Computed values

* reaction Ru(acac)2(CO)2* → Ru(CH3C(O)CHC(CH2)O)(acac)(CO)2* + H* on Ru(0001) precovered with 12.6 Si per nm², 1.59 nm² cell, acac: acetylacetonate: r2SCAN+rVV10//rev-vdW-DF2 (remark: the same calculation in rev-vdW-DF2 missed its lab check on clean surfaces' barriers; the surface itself rearranges; an adsorbed state may be short-lived; the layer has a lower arrangement that the search missed; the barrier may be far too high, as the path may not begin at the reactant's lowest pose; the layer rearranges into a lower form than its reference; the search may have missed a lower arrangement of the layer; only an estimate, as no saddle converged) transition-state energy relative to the adsorbed reactant 0.31 eV
* *C$_2$H$_6$ → *C$_2$H$_5$ + *H over Mo(111): rev-vdW-DF2 (remark: this method missed its lab check) transition-state energy relative to the adsorbed reactant 0.55 eV, energy of the activated complex relative to the reactant in the gas phase 0.25 eV